Computed values

With PBEsol, we obtain for a two-dimensional crystal of S2 Zr1 (using the SnS2 cell parameters) an electron band mass of 0.47 mₑ. With PBEsol, we obtain for Pt5Ni2 (I4/mmm) (+0.5% uniaxial strain along [110]) a mean atomic volume of 13.8 A^3/atom.